Computed values

[B3LYP-D4/C-PCM] transition state in the aqueous cleavage of the Ge-H bond of GeH(SiH3)2-H (a cluster model of SiGe) by F⁻, 3 further explicit waters, etchant at 1 mol/L, direct path with no adduct; at this point: Ge-O forms, Ge-H breaks and H transfer: germanium–hydrogen separation along the bond to the leaving group = 3.030 angstrom, imag. freq. (abs. value) = 131 1/cm, incipient Ge–O bond length = 3.110 angstrom, angle between the forming bond and the leaving-group bond = 46 degrees
[r2SCAN+rVV10] freestanding Hf0.5Zr0.5O2 membrane with (101) faces and 8 cation layers, derived from the polar oIII polymorph (Pca2_1), polar along c, Hf and Zr ordered in alternate layers, positive face with 2 adsorbed H2O minus 1 H⁺, negative face with 2 adsorbed H2O plus 1 H⁺, all per 37 Å² (remark: not checked against measurements): mean Bader charge of the cations in cation layer 7 from the face the polarization points toward = 2.68 e, mean Bader charge of the cations in cation layer 8 from the face the polarization points toward = 2.66 e
[r2SCAN] non-crystalline In–Ga–Zn oxide with [In]:[Ga]:[Zn] = 4:2:3, O atom (bonded to 4 In; 2.70 Å from the defect) at an O vacancy holding one H (charge +1; as H on metal; the missing O was bonded to 3 In and 1 Zn; nearest metals In at 2.1 Å, In at 2.3 Å, Zn at 2.4 Å, In at 2.7 Å and Zn at 3.1 Å) (remark: such values missed their lab check; a learned potential made the glass): ¹⁷O quadrupole coupling constant (C_Q) = -3.85 MHz, η (EFG) = 0.34
[ωB97X-D3(BJ)] gaseous TiH2Cl2⁻, doublet, anion of: dichlorodihydridotitanium: Ti partial atomic charge (Hirshfeld) = 0.14 e, Hirshfeld charge per H atom = -0.23 e, Hirshfeld charge per Cl atom = -0.34 e, net Hirshfeld spin population at the Ti site = 0.96, Hirshfeld atomic spin population of each H = 0.01, Hirshfeld atomic spin population of each Cl = 0.01
[r2SCAN] cubic RuAl (space group Pm-3m), O interstitial defect, isostructural with CsCl, 108 atomic sites per supercell (remark: not checked against measurements): site preference energy (by which it's more stable than O off-centre on a vacant Al site, in the Ru-rich limit) = 2.00 eV, site preference energy (by which it's more stable than O off-centre on a vacant Ru site, in the Ru-rich limit) = 1.06 eV
[r2SCAN+rVV10] (010) surface of α-MoO3 with 1.5 HF per nm² adsorbed on the clean surface, A = 1.29 nm² per surface cell (remark: the slab may be too thin): valence band maximum of the slab's upper half relative to vacuum = -8.89 eV, lowest empty level of the top half of the slab, measured from vacuum = -6.57 eV
[r2SCAN] trigonal SiO2 (space group P3121), alpha-quartz, hydrostatic tensile loading (remark: the structure may change to another form before the highest stress; past the peak, where the crystal may have given way): length of the most stretched Si–O bond at 19% mean linear strain = 1.913 angstrom
[ωB97M-V without VV10//ωB97X-D3(BJ)] gaseous BH2(NMe3), name: dihydrido(trimethylamine)boron (remark: not checked against measurements): average static electronic dipole polarizability = 11.2 Å^3